| crystal | space group | case | theory | result |
|---|---|---|---|---|
| Zr2ZnN | P63/mmc | (0001) surface, slab: large | RPBE | energy of hydrogen adsorption with the revised Perdew–Burke–Ernzerhof (RPBE) functional -1.312 eV |
| monoclinic Y$_2$VO$_5$ | C2/c, No. 15 | - | HSE06 hybrid DFT | calculated lowest direct bandgap 2.78 eV; density ρ 4.55 g cm⁻³; E$_{compound}$ − E$_{competing}$ phases 50 meV atom⁻¹ |